Calculated properties

clean Si(100) surface with the p(2×2) buckled-dimer reconstruction, one impact of a neutral 75 eV Ar atom, incident along the normal, aimed at a point 0.1 Å from the highest Si atom, on a line that passes 0.10 Å from Si at the top and 1.82 Å from Si 1.4 Å below the top, slab at 0 K, depths below the host's highest atom, negative above it by r²SCAN molecular dynamics (remark: one trajectory, not a mean) => E$_{kin}$ of the slab at 0.7 fs 0.00 eV, E$_{kin}$ of the slab at 4.1 fs 0.00 eV, E$_{kin}$ of the slab at 7.5 fs 0.01 eV, E$_{kin}$ of the slab at 11 fs 0.11 eV, E$_{kin}$ of the slab at 14.7 fs 5.50 eV, E$_{kin}$ of the slab at 16.4 fs 24.39 eV
graphite(0001), one impact of a neutral 5 eV Ar atom, incident at 45° from the normal, on a line that passes 1.42 Å from C at the top and 0.43 Å from C at the top, slab at 0 K, depths below the host's highest atom, negative above it by r²SCAN molecular dynamics (remark: the total energy wasn't well conserved; one trajectory, not a mean) => E$_{kin}$ of the slab at 1.3 fs 0.00 eV, E$_{kin}$ of the slab at 15.6 fs 0.01 eV, E$_{kin}$ of the slab at 28.6 fs 0.08 eV, E$_{kin}$ of the slab at 44.2 fs 0.58 eV, E$_{kin}$ of the slab at 62.4 fs 0.94 eV, E$_{kin}$ of the slab at 80.6 fs 0.99 eV
bare W(100), one impact of a neutral 15 eV He atom, incident along the normal, on a line that passes 1.41 Å from W at the top and 1.74 Å from W at the top, slab at 0 K, depths below the host's highest atom, negative above it by r²SCAN molecular dynamics (remark: one trajectory, not a mean) => E$_{kin}$ of the slab at 17.5 fs 0.42 eV, E$_{kin}$ of the slab at 18.6 fs 0.76 eV, E$_{kin}$ of the slab at 25.7 fs 1.66 eV, E$_{kin}$ of the slab at 31.4 fs 1.62 eV, E$_{kin}$ of the slab at 34 fs 1.52 eV, E$_{kin}$ of the slab at 39.2 fs 1.29 eV
bare Pt(111), one impact of a neutral 6.8 eV Xe atom, incident at 30° from the normal, on a line that passes 0.68 Å from Pt at the top and 1.95 Å from Pt at the top, slab at 0 K, depths below the host's highest atom, negative above it by r²SCAN molecular dynamics (remark: one trajectory, not a mean) => E$_{kin}$ of the slab at 132.2 fs 2.47 eV, E$_{kin}$ of the slab at 168.2 fs 2.35 eV, E$_{kin}$ of the slab at 204.2 fs 1.67 eV, E$_{kin}$ of the slab at 240.2 fs 1.60 eV, E$_{kin}$ of the slab at 276.2 fs 1.66 eV, E$_{kin}$ of the slab at 312.2 fs 1.95 eV